Computed values

When B on S's site in zinc-blende ZnS (F-43m) is calculated with DFT-HSE06, the PL band width W(300 K) for hole capture by the -1 state is 0.43 eV. We ran DD-RSH-CAM on Pt incorporated on the Si sublattice (Pt_Si) in tetragonal HfSiO4 (hafnium orthosilicate) (I4_1/amd, tetragonal) and found that its emission linewidth at 300 K for electron capture by the 0 charge state is 0.89 eV. We ran DFT-HSE06 on vanadium incorporated on the Li sublattice in rhombohedral LN (R3c, rhombohedral) (remark: this method missed its lab check on levels) and found that its PL band width W(300 K) for hole capture by the +2 state is 0.73 eV. When Na incorporated on the Cd sublattice (Na_Cd) in cubic Mg3CdTe4 (P-43m, cubic) (chemically ordered alloy) is calculated with DD-RSH-CAM (remark: not converged with the cell's size; a lower state may be missing; a charge may not be stable; this method missed its lab check on levels), the emission linewidth at 300 K for electron capture by the 0 charge state is 0.38 eV. We ran DFT-HSE06 on ruthenium replacing cerium in fluorite CeO₂ and found that its PL band width W(300 K) for hole capture by the +1 state is 0.69 eV. When interstitial Mn in rutile GeO2 (P42/mnm) is calculated with DFT-HSE06 (remark: a lower state may be missing; this method missed its lab check on levels), the PL band width W(300 K) for hole capture by the +2 state is 0.81 eV. When vanadium incorporated on the Al sublattice in cubic GaAl3P4 (P-43m, cubic) (chemically ordered alloy) is calculated with DFT-HSE06 (remark: this method missed its lab check on levels), the PL band width W(300 K) for hole capture by the -1 state is 0.25 eV. When Cr incorporated on the Al sublattice (Cr_Al) in tetragonal Al2SbAs (P-4m2, tetragonal) (chemically ordered alloy) is calculated with DFT-HSE06 (remark: this method missed its lab check on levels), the PL band width W(300 K) for hole capture by the -1 state is 0.24 eV. When Sn incorporated on the Zn sublattice (Sn_Zn) in cubic MgZn3Se4 (P-43m, cubic) (chemically ordered alloy) is calculated with DD-RSH-CAM, the PL band width W(300 K) for hole capture by the +1 state is 0.42 eV. We ran DFT-HSE06 on Ti incorporated on the Zn sublattice (Ti_Zn) in cubic Zn4SeS3 (P-43m, cubic) (chemically ordered alloy) (remark: this method missed its lab check on levels) and found that its PL band width W(300 K) for hole capture by the 0 state is 0.33 eV. When Cd incorporated on the Al sublattice (Cd_Al) in YAG (yttrium aluminum garnet) (Ia-3d, cubic) (at the 16a Wyckoff position with 6 O nearest neighbours, average distance 1.92 Å) is calculated with DD-RSH-CAM (remark: a lower state may be missing; a charge may not be stable; this method missed its lab check on levels), the emission linewidth at 300 K for electron capture by the 0 charge state is 0.64 eV. We ran DFT-HSE06 on interstitial Pd in wurtzite CdS (P63mc) (remark: a lower state may be missing; this method missed its lab check on levels) and found that its emission linewidth at 300 K for electron capture by the +1 charge state is 0.37 eV. We ran DD-RSH-CAM on Pb incorporated on the Be sublattice (Pb_Be) in wurtzite beryllia (P6_3mc, hexagonal) and found that its emission linewidth at 300 K for electron capture by the +1 charge state is 0.85 eV. When Pt on Ba's site in rhombohedral BaTiO3 (R3m) is calculated with DFT-HSE06, the emission linewidth at 300 K for electron capture by the +1 charge state is 0.70 eV. We ran DD-RSH-CAM on the Ar interstitial (Ar_i) in monoclinic Al7BN8 (Cm, monoclinic) (chemically ordered alloy) (remark: the carriers may be the host's own; a lower state may be missing; the guest may have taken a host atom's site; this method missed its lab check on levels) and found that its emission linewidth at 300 K for electron capture by the +3 charge state is 0.89 eV.